Simulation summary

compound, space group, case, functional, remark, result
GeO2, "P42/mnm, #136", "Zn hopping between interstitial positions, rutile, 2+ charge state", HSE06, -, migration barrier (along [0 0 1]) 0.06 eV
BiTaO4, Pnna, "Bi vacancy, in the growth that favours it most", r²SCAN with HSE06 band edges, -, formation energy with Fermi level at valence band top (charge +3) 2.29 eV; formation energy with Fermi level at valence band top (charge +2) 2.70 eV; formation energy with Fermi level at valence band top (charge +1) 3.62 eV; formation energy with Fermi level at valence band top (charge 0) 4.94 eV; formation energy with Fermi level at valence band top (charge -1) 6.50 eV; formation energy with Fermi level at valence band top (charge -3) 8.34 eV
TiLaAsO2, "Cmcm, #63", "(100) surface, top layer TiLaAsO2, then TiLaAsO2", r2SCAN, -, outer atoms move out from slab middle (La) -0.08 Å; outer atoms move out from slab middle (Ti) -0.43 Å; outer atoms move out from slab middle (As) 0.09 Å; outer atoms move out from slab middle (O) 0.23 Å
ScLu3O6, "R-3, #148", "interchange of one Lu atom and one Sc atom, charge: 0", r2SCAN, -, energy to exchange two nearby atoms 0.35 eV
LaRhAl6, P4/mmm, "(100) surface, ending in LaRhAl2 over 4 Al", r2SCAN, -, work function 3.78 eV
WYN3, "P21/m, #11", W vacancy defect (VW), HSE06, -, transition level above valence band (0/-1) 2.19 eV; transition level below conduction band (0/-1) 0.20 eV
beta-Ga2O3, C2/m, N on O's site next to Zr on Ga's site, HSE06, N_O–Zr_Ga(+5) may not be converged; the host may rearrange around N_O–Zr_Ga(+5), net spin moment (charge +5) 1 μB
ordered Hg0.5Zn0.5S, "P-4m2, #115", "N atom occupying a S lattice site (NS), in the growth environment that most promotes this defect", r²SCAN with HSE06 band edges, -, formation energy with Fermi level in mid gap 3.69 eV
TiAl0.25Ga0.75, "P4/mmm, #123", randomly substituted solid solution, r2SCAN, -, volume 15.6 Å³/atom
HgMgSi2P4, "I-4, #82", "Hg on the Mg site (HgMg), in the growth environment that most promotes this defect", r²SCAN with HSE06 band edges, -, formation energy with Fermi level at valence band top (charge +2) 0.48 eV; formation energy with Fermi level at valence band top (charge +1) 0.11 eV; formation energy with Fermi level at valence band top (charge 0) 0.05 eV
HoNaRb2F6, "I4/m, #87", F self-interstitial (F_i), HSE06, 4f levels left out, transition level above valence band (+1/0) 0.43 eV; transition level below conduction band (+1/0) 8.46 eV; transition level above valence band (0/-1) 2.45 eV; transition level below conduction band (0/-1) 6.44 eV
InAgSeS, "I212121, #24", "(110) surface, top layer S, then AgIn, from the bulk band edges", r²SCAN+rVV10, -, ionization energy 5.81 eV
Zr5Sb3S, "P63/mcm, #193", dilute Si impurity, r2SCAN, it replaces Sb, heat of solution at saturation 0.48 eV; change of volume -7.8 Å³ per solute atom
rock-salt NaCl, Fm-3m, "(110) surface, ending in NaCl over NaCl", r2SCAN, -, outer atoms move out from slab middle (Na) -0.17 Å; outer atoms move out from slab middle (Cl) 0.01 Å
Y3LuO6, "C2, #5", "N atom occupying an O lattice site (NO), Wyckoff site 4c, atomic coordinates 0.14, 0.38, 0.26", HSE06, further charges may be stable, transition level above valence band (+3/+2) 1.07 eV; transition level below conduction band (+3/+2) 4.52 eV; transition level above valence band (+2/0) 1.70 eV; transition level below conduction band (+2/0) 3.89 eV; transition level above valence band (0/-1) 2.35 eV; transition level below conduction band (0/-1) 3.24 eV
Al3NaCs2F12, "R-3m, #166", "(01-12) surface, top layer a half-occupied layer of F, then Cs and, on the other side, top layer a half-occupied layer of F, then F", r2SCAN, -, mean surface energy 0.53 J/m²; filled surface states above valence top 0.99 eV; empty surface states below conduction bottom 0.28 eV; mean tensile surface stress averaged over directions 0.6 N/m
MgCu2SiTeSe3, "Cm, #8", Cu vacancy defect (VCu), r²SCAN with HSE06 band edges, -, transition level above valence band (0/-1) 0.08 eV; transition level below conduction band (0/-1) 1.70 eV
Sn2RhCa, "Cmcm, #63", "(100) surface, top layer Sn2RhCa, then Sn2RhCa", r2SCAN, -, outer atoms move out from slab middle (Ca) 0.01 Å; outer atoms move out from slab middle (Rh) -0.19 Å; outer atoms move out from slab middle (Sn) 0.10 Å
SnBaS3, "Pnma, #62", "Sn on the S site (SnS), 4c position, (x, y, z) = (0.47, 0.25, 0.1), growth chemical potentials minimizing the defect's E_form", r²SCAN+rVV10 with HSE06 band edges, -, formation energy with Fermi level at valence band top (charge +4) -1.22 eV; formation energy with Fermi level at valence band top (charge +3) -0.49 eV; formation energy with Fermi level at valence band top (charge +2) 0.08 eV; formation energy with Fermi level at valence band top (charge 0) 2.22 eV; formation energy with Fermi level at valence band top (charge -1) 3.71 eV; formation energy with Fermi level at valence band top (charge -2) 5.33 eV
In2Cu2Se3S, "C2, #5", Mg atom occupying a Cu lattice site (MgCu), r²SCAN with HSE06 band edges, further charges may be stable, transition level above valence band (+1/0) 0.87 eV; transition level below conduction band (+1/0) 0.01 eV
LiH2F3, Pnma, -, r²SCAN+rVV10, -, exfoliation energy without relaxing the layer 109.3 meV/Å²; layer spacing in the crystal 4.49 Å; shortest contact between layers 1.34 Å
KTaS5, P21/c, "Se on S's site, site 4e at 0.45 0.08 0.05, in the growth that favours it most", r²SCAN with HSE06 band edges, further charges may be stable, formation energy with Fermi level in mid gap 0.13 eV
CaGa4, C2/m, dilute Ge solute, r2SCAN, it replaces Ga; with a chemical potential of -0.17 eV for the replaced atom, heat of solution from its element 0.34 eV
GaCd2AgTe4, "I-42m, #121", "(110) surface, top layer AgGaTe2, then Te, from the bulk band edges", r²SCAN+rVV10, -, electron affinity 4.36 eV
2H-MoS2, -, "neutral S vacancy defect (VS), S-rich limit", r²SCAN+rVV10, -, unrelaxed formation energy 3.22 eV; change of net moment 0.0 μB
TiAl2O5, "Cmc21, #36", "(010) surface, top layer O, then O and Ti, from the bulk band edges", HSE06, -, ionization energy 9.41 eV
FeO, C2/c, "(111) surface, ending in O over 2 Fe", r²SCAN+U, -, outer atoms move out from slab middle (O) 0.00 Å
PtP2S6, "C2, #5", "N atom occupying a S lattice site (NS), 4c position, (x, y, z) = (0.24, -0.0, 0.76), growth chemical potentials minimizing the defect's E_form", r²SCAN+rVV10 with HSE06 band edges, further charges may be stable, formation energy with Fermi level in mid gap 3.40 eV
ZnKP, "P63/mmc, #194", "P hopping between interstitial positions, path: the easiest", HSE06 on a learned potential's paths, -, migration barrier 1.29 eV
Ga5Bi3O12, "Ia-3d, #230", "H interstitial defect (H_i), in the growth environment that most promotes this defect", r²SCAN with HSE06 band edges, -, formation energy with Fermi level at valence band top (charge +1) -1.33 eV; formation energy with Fermi level at valence band top (charge -1) 4.96 eV
PdMgO3, "R3c, #161", "(10-14) surface, top layer O, then Mg and, on the other side, top layer O, then O and Pd", r2SCAN, -, mean surface energy 1.96 J/m²; mean tensile surface stress averaged over directions 0.9 N/m
YLa3O6, "R-3, #148", "Zr atom occupying an Y lattice site (ZrY), at (0, 0, 0), Wyckoff 3a", r²SCAN with HSE06 band edges, further charges may be stable, zero phonon line (hole capture at charge 0) 4.91 eV; relaxation energy (hole capture at charge 0) 0.91 eV; mean phonon energy (hole capture at charge 0) 64 meV; lower bound on the Huang Rhys factor (hole capture at charge 0) 14.1; classical barrier to nonradiative capture (hole capture at charge 0) 4.42 eV; emission peak if radiative (hole capture at charge 0) 4.00 eV